Computed values

At the HSE06 on r²SCAN geometries level, a Ga atom (bonded to 4 O; 3.81 Å from the defect) at an O vacancy (charge 0; the missing O was bonded to 1 In and 2 Ga; nearest metals Ga at 1.5 Å, Ga at 1.6 Å, In at 2.7 Å, Zn at 3.3 Å and In at 3.5 Å) in In-Ga-Zn oxide (amorphous, 1:3:2 metal atomic ratio) (remark: such values missed their lab check; a learned potential made the glass) shows a C_Q(⁷¹Ga) of 15.7 MHz.
At the DFT-r2SCAN level, a Ga atom (bonded to 4 O at 1.80 to 1.87 Å) in amorphous-phase InGaZnO4 (defect-free, melt-quenched sample 3) (remark: such values missed their lab check; a learned potential made the glass) shows a C_Q(⁷¹Ga) of 16.4 MHz and a quadrupolar asymmetry of 0.77.
According to r²SCAN with semicore states, a Ga atom (bonded to 5 O at 1.86 to 2.08 Å) in amorphous-phase Ga2O3 (defect-free, melt-quenched sample 4) (remark: such values missed their lab check; a learned potential made the glass) has a C_Q(⁷¹Ga) of 7.5 MHz.
At the LAK on r²SCAN geometries level, a Ga atom (bonded to 4 O; 3.75 Å from the defect) at an O vacancy (charge +2; the missing O was bonded to 4 In; nearest metals In at 2.3 Å, In at 2.3 Å, In at 2.5 Å, In at 2.6 Å and Ga at 3.7 Å) in In-Ga-Zn oxide (amorphous, 4:1:1 metal atomic ratio) (remark: such values missed their lab check; a learned potential made the glass) shows a C_Q(⁷¹Ga) of 16.1 MHz.
At the LAK on r²SCAN geometries level, a Ga atom (with a share of the trapped electrons; neighbours O at 1.84, 1.91 and 1.92 Å; nearest metal In at 2.62 Å; 1.52 Å from the defect) at an O vacancy (charge 0; the missing O was bonded to 2 In and 1 Ga; nearest metals Ga at 1.5 Å, In at 1.7 Å, In at 2.7 Å, Ga at 3.1 Å and Ga at 3.2 Å) in a-InGaO (In:Ga = 1:1) (remark: such values missed their lab check; a learned potential made the glass) shows a C_Q(⁷¹Ga) of -19.0 MHz and a quadrupolar asymmetry of 0.26.
According to LAK on r²SCAN geometries, a Ga atom (bonded to 4 O; 2.86 Å from the defect) at interstitial H (charge -1; as a hydroxyl; nearest metals Ga at 2.4 Å, In at 2.4 Å, In at 2.7 Å, Ga at 2.9 Å and In at 2.9 Å) in In-Ga-Zn oxide (amorphous, 5:1:3 metal atomic ratio) (remark: such values missed their lab check; a learned potential made the glass; the structure isn't a minimum in HSE06; metals trap two of the electrons, and in HSE06 such forms are almost never as stable as charge +1; includes a lasting rearrangement of the glass) has a C_Q(⁷¹Ga) of -17.3 MHz.
According to DFT-r2SCAN, a Ga atom (bonded to 4 O; to 5 O without the defect; 2.50 Å from the defect) at an O vacancy (charge +2; the missing O was bonded to 2 Ga and 1 Zn; nearest metals Zn at 2.0 Å, Ga at 2.2 Å, Ga at 2.3 Å, Ga at 2.5 Å and Ga at 3.3 Å) in In-Ga-Zn oxide (amorphous, 2:1:1 metal atomic ratio) (remark: such values missed their lab check; a learned potential made the glass) has a C_Q(⁷¹Ga) of 23.9 MHz and a quadrupolar asymmetry of 0.32.
According to HSE06 on r²SCAN geometries, a Ga atom (bonded to 4 O; 3.73 Å from the defect) at an O vacancy holding one H (charge -1; as H on metal; the missing O was bonded to 2 Ga and 2 Zn; nearest metals Ga at 1.5 Å, Ga at 1.6 Å, Zn at 1.9 Å, Zn at 2.4 Å and Zn at 2.9 Å) in a-GaZnO (Ga:Zn = 1:1) (remark: such values missed their lab check; a learned potential made the glass; metals trap two of the electrons, and in HSE06 such forms are almost never as stable as charge +1) has a C_Q(⁷¹Ga) of 23.3 MHz.
At the HSE06 on r²SCAN geometries level, a Ga atom (bonded to 4 O; 3.85 Å from the defect) at an O vacancy holding one H (charge +1; as H on metal; the missing O was bonded to 3 Ga; nearest metals Ga at 1.8 Å, Ga at 2.2 Å, Ga at 2.4 Å, Ga at 3.3 Å and Ga at 3.5 Å) in a-GaZnO (Ga:Zn = 5:1) (remark: such values missed their lab check; a learned potential made the glass) shows a C_Q(⁷¹Ga) of 23.1 MHz.
According to HSE06 on r²SCAN geometries, a Ga atom (bonded to 4 O at 1.80 to 1.89 Å) in amorphous In-Ga-Zn oxide (In:Ga:Zn = 1:1:2) (defect-free, quenched sample 2) (remark: such values missed their lab check; a learned potential made the glass) has a C_Q(⁷¹Ga) of -14.8 MHz.
At the r²SCAN with semicore states level, a Ga atom (bonded to 4 O at 1.79 to 1.94 Å) in In-Ga-Zn oxide (amorphous, 4:2:3 metal atomic ratio) (defect-free, melt-quenched sample 6) (remark: such values missed their lab check; a learned potential made the glass; the sign means little, as η is near 1) shows a C_Q(⁷¹Ga) of -28.4 MHz.
At the LAK on r²SCAN geometries level, a Ga atom (bonded to 4 O; 3.54 Å from the defect) at an O vacancy (charge 0; the missing O was bonded to 3 In and 1 Ga; nearest metals In at 1.9 Å, In at 2.2 Å, In at 2.5 Å, Ga at 3.1 Å and Ga at 3.5 Å) in a-InGaO (In:Ga = 3:1) (remark: such values missed their lab check; a learned potential made the glass; it may ionize in a larger cell; includes a lasting rearrangement of the glass) shows a C_Q(⁷¹Ga) of 17.3 MHz.
At the HSE06 on r²SCAN geometries level, a Ga atom (with a share of the trapped electrons; neighbours O at 1.89, 1.97 and 1.99 Å; nearest metal Zn at 2.37 Å; 2.51 Å from the defect) at interstitial H (charge -1; as a hydroxyl; nearest metals Ga at 2.4 Å, Ga at 2.4 Å, Ga at 2.4 Å, Ga at 2.5 Å and Ga at 2.8 Å) in In-Ga-Zn oxide (amorphous, 1:4:1 metal atomic ratio) (remark: such values missed their lab check; a learned potential made the glass; it may ionize in a larger cell; metals trap two of the electrons, and in HSE06 such forms are almost never as stable as charge +1) shows a C_Q(⁷¹Ga) of -30.5 MHz and a quadrupolar asymmetry of 0.17.
According to DFT-r2SCAN, a Ga atom (bonded to 4 O; 3.21 Å from the defect) at interstitial H (charge -1; as H on metal; nearest metals Ga at 1.6 Å, In at 2.5 Å, In at 2.7 Å, Ga at 3.2 Å and Ga at 3.3 Å) in In-Ga-Zn oxide (amorphous, 3:2:1 metal atomic ratio) (remark: such values missed their lab check; a learned potential made the glass; usually not the lowest form at this charge; includes a lasting rearrangement of the glass) has a C_Q(⁷¹Ga) of -18.1 MHz and a quadrupolar asymmetry of 0.58.
According to DFT-r2SCAN, a Ga atom (bonded to 4 O; 3.85 Å from the defect) at an O vacancy (charge +2; the missing O was bonded to 1 Ga and 2 Zn; nearest metals Zn at 2.3 Å, Zn at 2.6 Å, Zn at 2.7 Å, Zn at 2.7 Å and Ga at 3.1 Å) in a-GaZnO (Ga:Zn = 1:5) (remark: such values missed their lab check; a learned potential made the glass; includes a lasting rearrangement of the glass) has a C_Q(⁷¹Ga) of 11.0 MHz and a quadrupolar asymmetry of 0.74.
According to DFT-r2SCAN, a Ga atom (bonded to 5 O at 1.88 to 2.04 Å) (the higher in coupling of 2 such) in In-Ga-Zn oxide (amorphous, 1:2:1 metal atomic ratio) (defect-free, melt-quenched sample 4) (remark: such values missed their lab check; a learned potential made the glass) has a C_Q(⁷¹Ga) of 14.8 MHz and a quadrupolar asymmetry of 0.56.
According to DFT-r2SCAN, a Ga atom (with a share of the trapped electrons; neighbours O at 1.91, 1.92 and 1.93 Å; nearest metal Ga at 2.46 Å; 1.52 Å from the defect) at an O vacancy (charge 0; the missing O was bonded to 3 Ga; nearest metals Ga at 1.5 Å, Ga at 1.6 Å, Ga at 2.2 Å, Ga at 3.5 Å and Ga at 3.9 Å) in a-InGaO (In:Ga = 1:5) (remark: such values missed their lab check; a learned potential made the glass; the sign means little, as η is near 1) has a C_Q(⁷¹Ga) of -24.1 MHz and a quadrupolar asymmetry of 0.96.